DFT results

monoclinic BeP2 (C2/c), Cl dopant on a P site (Cl_P) (site 1 of 5), 1 in 48; r2SCAN+rVV10 (remark: doubtful: the moment doesn't fit the electron count, so bands are partly filled on this k-mesh); net magnetic moment of the simulation cell (spin only): 1 μB; largest local magnetic moment (spin contribution): 0.182 μB
tetragonal TiNbMnRu (P4mm), Re dopant on a Mn site (Re_Mn), 1 in 8; BEEF-vdW (remark: doubtful: it includes the strain energy of another functional's geometry); substitution energy: -0.15 eV
orthorhombic Ba2AgZn3Sb4 (C222), Ge dopant on a Sb site (Ge_Sb) (site 1 of 3), 1 in 12; PET-OMAD-S (machine-learned potential) (remark: doubtful); substitution energy: 0.18 eV
(11-20)-oriented hexagonal ZrTiAs2 surface (P63mc), 5.5 Å film; PET-MAD-S 1.6 (machine-learned potential); E_surf: 1.61 J m-2
Heusler TaCo2Al, W dopant on a Ta site (W_Ta), 1 in 8; LDA; average DOS within approximately ±0.4 eV of the Fermi level: 0.798 states/eV per atom; spin polarisation in the vicinity of the Fermi level: -10.76 %; net magnetic moment of the simulation cell (spin only): 12.55 μB; largest local magnetic moment (spin contribution): 0.798 μB
tetragonal Co3Ni (I4/mmm); SevenNet-l3i5 (machine-learned potential); elastic constant C44: 137.5 GPa; Poisson's ratio from the Hill-averaged bulk and shear moduli: 0.303; longitudinal wave velocity of the polycrystalline aggregate: 5.835 km/s; vt (polycrystal): 3.102 km/s; Debye temperature (elastic): 465.5 K
Ag2TlAsS4 (I222), (010) surface, 13.6 Å film; HISS (remark: doubtful: the cells may differ in a second way, such as a distortion that only some of them made, so their differences needn't come from the stated change); valence band maximum below the vacuum level: 6.29 eV
tetragonal Nb2Pd9Bi (P4/mmm), neutral missing Pd atom (v_Pd) (site 1 of 4), 24-atom cell; r2SCAN+rVV10; average DOS within approximately ±0.4 eV of the Fermi level: 0.618 states/eV per atom
(110)-oriented tetragonal Ti2FePt surface (P4/mmm), 10.1 Å film; PBEsol; work function: 4.38 eV
orthorhombic Sr4AlGa5 (Amm2); PBEsol; atomic volume: 27.4 A^3/atom
(010)-oriented monoclinic Sr2PbSnO6 surface (P21/c), 8.8 Å film; PBEsol; electron affinity χ: 5.12 eV
trigonal Mg2Ge (P31m), neutral missing Ge atom (v_Ge) (site 2 of 2), 27-atom cell; PBEsol; average DOS within approximately ±0.4 eV of the Fermi level: 0.296 states/eV per atom
triclinic KAgCdSe2 (P-1), Li dopant on an Ag site (Li_Ag) (site 2 of 2), 1 in 6; GW (G0W0 from r2SCAN); computed largest Eg near the Fermi energy: 2.807 eV; computed E_LUMO − E_HOMO: 2.807 eV
(10-10)-oriented hexagonal BaCrS3 surface (P63/mmc), 11.4 Å film; PBEsol; average nearest-neighbor distance: 2.489 Å; film thickness (nucleus to nucleus): 9.490 Å; shortest nearest-neighbor distance: 2.309 Å
tetragonal NaAlSi (P4/nmm), Ga dopant on a Si site (Ga_Si), 1 in 8; LAK; average DOS within approximately ±0.4 eV of the Fermi level: 0.124 states/eV per atom
rhombohedral LiIrBi2O6 (R3), Ge dopant on a Bi site (Ge_Bi) (site 2 of 2), 1 in 6; r2SCAN+SOC; average DOS within approximately ±0.4 eV of the Fermi level: 0.336 states/eV per atom